When Co substituting for Al at the Σ5 (310)[001] symmetric tilt grain boundary in L1_2-Al3Sc (Al substitutional site, 0.4 Å off the boundary plane, 1 solute/1.06 nm²) is calculated with r2SCAN meta-GGA (remark: not checked against measurements), the segregation energy relative to a substitutional site in bulk Al3Sc (negative = favorable segregation) is -0.67 eV.
We ran r2SCAN meta-GGA on substitutional Co on Al sites at the Al3Sc(111)/TiN(111) interface (N-terminated TiN) (substitution at the most open Al site, coverage one solute per 0.87 nm², 1 and 4 surface cells matched, relative rotation 0°, TiN strained -3.4% and -3.4%) (remark: not checked against measurements; an idealized interface, with no sites tried inside the TiN) and found that its segregation energy relative to a substitutional site in bulk Al3Sc (negative = favorable segregation) is -0.02 eV.